Q: What does transition-state theory on r2SCAN+rVV10 give for a single Mn adatom on Cu(110) under 1.5% of biaxial compression (remark: not checked against measurements)?
A: The single-path hopping rate in the most favourable direction at 25 °C is 5.9e+09 s⁻¹, the single-path hopping rate in the most favourable direction at 100 °C is 1.9e+10 s⁻¹ and the single-path hopping rate in the most favourable direction at 250 °C is 7.2e+10 s⁻¹.

Q: What does transition-state theory on r2SCAN+rVV10 with PBEsol's prefactor give for Ag/Pt(111) (single adatom, 1.5% biaxial tensile strain) (remark: not checked against measurements; the slab's magnetism may be an artefact)?
A: The single-path hopping rate in the most favourable direction at 25 °C is 8.4e+09 s⁻¹, the single-path hopping rate in the most favourable direction at 100 °C is 2.4e+10 s⁻¹ and the single-path hopping rate in the most favourable direction at 250 °C is 8.1e+10 s⁻¹.

Task: estimate the transition-state theory on PBEsol with r2SCAN+rVV10's prefactor result for an isolated Al adatom on Al(111) with in-surface W at a concentration of 1/4 ML (remark: not checked against measurements; the added element's arrangement is assumed).
Answer: single-path hopping rate in the most favourable direction at 25 °C 20 s⁻¹, single-path hopping rate in the most favourable direction at 100 °C 3700 s⁻¹, single-path hopping rate in the most favourable direction at 250 °C 1.4e+06 s⁻¹ and single-path hopping rate in the most favourable direction at 400 °C 3.9e+07 s⁻¹

Q: What does transition-state theory on RPBE with r2SCAN+rVV10's prefactor give for a Rh monomer on Os(0001) (remark: the same calculation in r2SCAN+rVV10 missed its lab check on barriers)?
A: The single-path hopping rate in the most favourable direction at 25 °C is 100000 s⁻¹, the single-path hopping rate in the most favourable direction at 100 °C is 3.4e+06 s⁻¹, the single-path hopping rate in the most favourable direction at 250 °C is 1.8e+08 s⁻¹ and the single-path hopping rate in the most favourable direction at 400 °C is 1.7e+09 s⁻¹.

Task: estimate the transition-state theory on rev-vdW-DF2 with r2SCAN+rVV10's prefactor result for a lone Ge adatom on TiN(111) with O filling all the sites that the next N layer would occupy (remark: the same calculation in r2SCAN+rVV10 missed its lab check on barriers; an idealized termination).
Answer: single-path hopping rate in the most favourable direction at 25 °C 2.4e+08 s⁻¹, single-path hopping rate in the most favourable direction at 100 °C 1.6e+09 s⁻¹, single-path hopping rate in the most favourable direction at 250 °C 1.4e+10 s⁻¹ and single-path hopping rate in the most favourable direction at 400 °C 4.8e+10 s⁻¹

Q: What does transition-state theory on RPBE with r2SCAN+rVV10's prefactor give for a Cr monomer on W(100) (remark: the same calculation in r2SCAN+rVV10 missed its lab check on barriers; functionals disagree on its spin)?
A: The single-path hopping rate in the most favourable direction at 25 °C is 0.00093 s⁻¹, the single-path hopping rate in the most favourable direction at 100 °C is 1.3 s⁻¹, the single-path hopping rate in the most favourable direction at 250 °C is 5400 s⁻¹ and the single-path hopping rate in the most favourable direction at 400 °C is 540000 s⁻¹.

Q: What does transition-state theory on r2SCAN+rVV10 give for a single Ti adatom on Ir(111) under 1.5% of biaxial tension (remark: not checked against measurements)?
A: The single-path hopping rate in the most favourable direction at 25 °C is 82000 s⁻¹, the single-path hopping rate in the most favourable direction at 100 °C is 2.8e+06 s⁻¹, the single-path hopping rate in the most favourable direction at 250 °C is 1.6e+08 s⁻¹ and the single-path hopping rate in the most favourable direction at 400 °C is 1.5e+09 s⁻¹.